Calculated properties

Ge dangling bond with two Ge and one O back bonds near the Ge(001)/SiO2 interface, 0.6 Å into the Ge from interface 1, total charge +1, reaction: Ge-H + H in a bond of the channel → bare Ge + H2
functional: r2SCAN + transition-state theory with a kT/h prefactor
remark: one path at one site in one model; an end point may not be fully relaxed; not checked against measurements
log10 of the ZPE-corrected forward rate constant in s⁻¹ at 125 °C: 5.5
log10 of the ZPE-corrected forward rate constant in s⁻¹ at 400 °C: 8.8

gas-phase dissociative electron attachment e⁻ + Ru(CO)3(CNMe) → Ru(CO)2(CNMe)⁻ + CO, CNMe: methyl isocyanide
functional: r2SCAN-D4//ωB97X-D3(BJ)
remark: not checked against measurements
thermodynamic energy threshold E_thr at 0 K: 0.48 eV

the gas-phase dissociation ReO2Cl2 → ReO2Cl + Cl
functional: r2SCAN-D4//ωB97X-D3(BJ)
remark: not checked against measurements
bond dissociation energy at 0 K: 3.48 eV

reaction Co(acac)3(g) + 2 SiH2Cl2(g) → CoSi2(s) + 2 CH3CCH(g) + 3 CH2CO(g) + 3 CO(g) + 7/2 H2(g) + 4 HCl(g), acac: acetylacetonate
functional: r2SCAN+rVV10//rev-vdW-DF2
remark: this method missed its lab check, putting depositions too far uphill
ZPE-uncorrected reaction energy (electronic energies only): 16.71 eV
thermodynamic driving force as ΔG of reaction at 200 °C, each gas at 1 bar: 6.16 eV
thermodynamic driving force as ΔG of reaction at 300 °C, each gas at 1 bar: 4.28 eV
thermodynamic driving force as ΔG of reaction at 400 °C, each gas at 1 bar: 2.41 eV

tetragonal niobium arsenide (I41md, no. 109), freestanding 0.52-nm-thick (100)-oriented thin film, at 300 K, for charge transport in the [001] direction in a slab of 3 atomic planes
functional: r2SCAN
remark: not checked against measurements; magnetic here, unlike the bulk, perhaps spuriously
ballistic-limit G/W: 1.07 G₀/nm
ballistic Landauer conductance per cross-sectional area G/A: 0.159 ×10¹⁵ S/m²
ballistic conductance per area normalized to the bulk value: 7.67
bulk-normalized conductivity (CRTA, same τ as bulk): 3.87
majority-spin ballistic conductance fraction G_maj/(G_maj + G_min): 61 %

substitution step from [NbOF3(OH)(H2O)]⁻ to [NbOF4(H2O)]⁻ in water (HF consumed, H2O released)
functional: r2SCAN-D4/SMD//B3LYP-D4 with 12 explicit outer waters
remark: not checked against measurements, and ωB97M-V/SMD's mean absolute error on binding constants is 1.8 log units
log K at 25 °C: 5.3

polar orthorhombic (space group No. 29) Hf0.5Zr0.5O2 with Y on 6.25% of cation sites, compensating V_O on 1.56% and uncompensated V_O on 1.56% of O sites, zero stress, one Hf15Zr15Y2O62 SQS supercell, coherent switching, oxygen moving across the cation planes, Pbcm pathway
functional: r2SCAN
remark: the same calculation in r2SCAN+rVV10 missed its lab check; real films switch at far lower fields
intrinsic Ec from the steepest slope of the path (forward): 17.1 MV/cm
Ec (intrinsic, max. path slope, backward): 16.5 MV/cm

dissociative (e,2e) ionization of gas-phase Co(SiH3)(CO)2 to CO⁺ and neutral Co(SiH3)(CO)
functional: PBE0-D3(BJ)//ωB97X-D3(BJ)
remark: not checked against measurements; a ground state's spin is unsure
thermodynamic energy threshold E_thr at 0 K: 14.98 eV

α-quartz silica (P3221, no. 154), Ge–C defect pair (Ge_Si–C_Si), charge -1, spin 1/2, about C1 symmetry, nucleus: Ge with 4 O at 1.80 to 2.00 Å, part of the defect and with the most spin
functional: HSE06
remark: this charge is never the stable one; the isotropic part lacks core polarization
isotropic hyperfine coupling A_iso of the ⁷³Ge nucleus: -884 MHz
b(⁷³Ge) (hyperfine tensor with A∥ = a + 2b): -12.1 MHz

OH-terminated a-MoO3 (4.1 OH/nm²) as a model for molybdenum native oxide, MoO2Cl2 adsorbed on a full inhibitor layer of butylphosphonic acid (bound by BuPO3H2 + OH* → PC4H10O3* + H2O; 3.4 per nm²), less one molecule per cell,, surface cell area 1.46 nm²
functional: transition-state theory on rev-vdW-DF2//r2SCAN+rVV10
remark: not checked against measurements; one patch of a glass that a learned potential made; the reference layer relaxed to a lower form; with estimated vibrations
log10 of the molecular desorption rate constant in s⁻¹ at 250 °C: 13.0

gaseous SiF3(acac), name: (acetylacetonato)trifluorosilane
functional: ωB97M-V//ωB97X-D3(BJ)
C 2p contribution to the orbital occupied by the extra electron at the optimized anion geometry: 67 %
O 2p contribution to the orbital occupied by the extra electron at the optimized anion geometry: 19 %
H 1s contribution to the orbital occupied by the extra electron at the optimized anion geometry: 9 %
fraction of the excess-electron orbital not spanned by the occupied free-atom shells at the anion equilibrium geometry: 4 %
RMS orbital radius of the additional electron in the relaxed negative ion: 2.0 Å

BN (F-43m), interstitial N, charge 0, spin 1/2, about D2 symmetry, nucleus: B with 4 N at 1.44 to 1.60 Å, 1.44 Å from the atom with the most spin, mean of 4 alike
functional: r2SCAN on HSE06 geometries
remark: in a test radical the isotropic part was over 25% off the all-electron value
isotropic ¹¹B hyperfine coupling constant: 12.1 MHz
axial part b of the boron-11 hyperfine tensor (where A∥ = a + 2b): 4.90 MHz

gaseous ScCl2⁺, cation of: scandium dichloride
functional: ωB97M-V//ωB97X-D3(BJ)
ground state multiplicity M: 1

substitutional Sn on one Si site 3.1 Å below the Si-terminated C54-TiSi2(111) surface, c > b > a cell setting
functional: rev-vdW-DF2
remark: the clean surface is partly reconstructed
z(Sn) − z(top atoms of clean surface): -3.03 Å
Sn displacement from the ideal lattice site: 0.09 Å
shortest Sn–Si distance: 2.66 Å
shortest Sn–Ti distance: 2.68 Å
q_Bader(Sn): -0.26 e
maximum host-atom displacement: 0.26 Å

3C-SiC (F-43m) with P on 1.56% of the C sites (7.6×10²⁰ cm⁻³), periodic array of neutral dopants, at the undoped r2SCAN lattice, no spin-orbit coupling
functional: HSE06 on r2SCAN geometries
remark: this method missed its lab check
EF − E_VBM: 2.557 eV
electron optical effective mass: 0.331 m_0
unscreened plasma energy ħω_p: 1.77 eV

the reactant complex of the gas-phase protolysis TaF5 + (CH3)3CNH2 → Ta((CH3)3CNH)F4 + HF, singlet
functional: ωB97X-D3(BJ)
Ta–F separation for the bond that undergoes scission in the reaction: 1.89 Å
Mayer bond order of the Ta–F bond broken in the reaction: 0.99
H–N separation for the bond that undergoes scission in the reaction: 1.02 Å
Mayer bond order of the H–N bond broken in the reaction: 0.95
distance between the Ta and N atoms that become bonded in the reaction: 2.31 Å
MBO(Ta–N) for the bond formed during the reaction: 0.46

rocksalt-structured GaN with substitutional In at a cation fraction of 16.7%, fully relaxed, single Ga40In8N48 SQS
functional: r2SCAN
remark: not checked against measurements
lattice constant a: 4.320 Å

gaseous WOBr3⁻, triplet, anion of: tribromooxotungsten
functional: ωB97X-D3(BJ)
r(W-O): 1.697 Å
W(center)–Br(ligand) distance: 2.495 Å
Br-W-Br bond angle (min.): 104 deg
θ_max(Br–W–Br): 105 deg
Br–W–O interatomic angle: 114 deg

anatase TiO2 with 1 Sc for Ti and 1 P for Ti in 8 formula units, lowest arrangement found, stress-free, space group Cm, the ideal anatase cell's axes a ≤ b, single domain at 0 K and fixed strain
functional: PBEsol
remark: the same calculation in r2SCAN+rVV10 missed its lab check; the cell is polar, so this may be a frozen ferroelectric's response
a-axis large-signal dielectric constant κ for a ±1 MV/cm field swing: 39.1
field-induced polarization along a at 1 MV/cm: 3.38 μC/cm²
stored energy density ∫E dP from 0 to 1 MV/cm along a: 1.68 J/cm³

Si0.5Ge0.5(100) slab with one Si-bound OH and one Ge-bound H per dimer, alternating between the two sides of the row, Cl atom (in Cl2HMoO2; bonded to Mo; accepting an H bond from O; one of 2 alike) of reacted MoO2Cl2 (split into Cl2MoO (on Ge and H) and O (on Ge and Si)), at a coverage of 0.82/nm²
functional: r2SCAN ΔSCF on r2SCAN+rVV10 geometries
remark: not checked against measurements; one random arrangement of the alloy; other products may be lower
Cl 2p3/2 CLS vs. Mo-bonded Cl in gas-phase MoO2Cl2: -4.05 eV
ΔBE_initial(Cl 2p3/2) vs. Cl bonded to Mo in MoO2Cl2(g): -2.26 eV
final-state effect on the Cl 2p3/2 core-electron binding energy shift from Cl bonded to Mo in gaseous MoO2Cl2: -1.79 eV

beta-silicon nitride (P63/m, no. 176), H–C defect pair (H_i–C_Si), total magnetic moment 1 μB for q = 0 and 0 μB for q = -1, metastable configuration at q = 0
functional: DD-r2SCAN
remark: it has rearranged away from the named sites; one charge is never the lowest (negative U); from an extrapolated curve; such barriers missed their lab check, and real ones can be far lower
height of the crossing point above the initial-state minimum in the configuration coordinate diagram, hole capture at q = -1: 0.67 eV

non-crystalline Al2O3 carrying 7.2 fluorine atoms per nm² of surface, F atom (bonded to Al of the surface) of intact adsorbed NF3, at a coverage of 0.90/nm²
functional: r2SCAN ΔSCF on r2SCAN+rVV10 geometries
remark: not checked against measurements; one small patch, and a learned potential made the glass; the surface is metastable, as it has a lower form; partly dissociated, with a bond stretched by over 18%; at best metastable, as a reacted form is lower; less sure, as electrons probably drifted into a level that the hole pulls down
F 1s CLS vs. N-bonded F in gas-phase NF3: -2.00 eV
final-state effect on the F 1s core-electron binding energy shift from F bonded to N in gaseous NF3: -2.48 eV

amorphous 5:1:3 indium-gallium-zinc oxide, O atom (bonded to 2 In and 1 Zn; to 2 In and 2 Zn without the defect; 1.71 Å from the defect) at an O vacancy holding two H (charge +2; as one H on metal and a hydroxyl; the missing O was bonded to 3 In and 1 Zn; nearest metals In at 2.1 Å, In at 2.1 Å, In at 2.6 Å, Zn at 2.7 Å and In at 3.6 Å)
functional: r2SCAN
remark: such values missed their lab check; a learned potential made the glass; includes a lasting rearrangement of the glass
¹⁷O quadrupolar coupling constant C_Q: 3.40 MHz
electric-field-gradient (EFG) asymmetry η: 0.50

interstitial O2 in an amorphous In–Ga–Zn oxide with atomic ratio In:Ga:Zn = 10:1:1, at the edge of a void, where it stays an S = 1 O2 molecule at net charge 0, one O with no metal neighbor and the other attached to In at 2.43 Å
functional: HISS
remark: a learned potential made the glass; not checked against measurements, and a related check on crystals missed; one site in one model
effective U parameter (correlation energy): 0.36 eV